{"compound": "CrSnAsO6", "space_group": "#102", "method": "r2SCAN+U", "E_form [eV atom⁻¹]": -1.85}
{"compound": "Ho3CuSiS7", "space_group": "#173", "method": "r²SCAN", "E_form [eV atom⁻¹]": -1.77}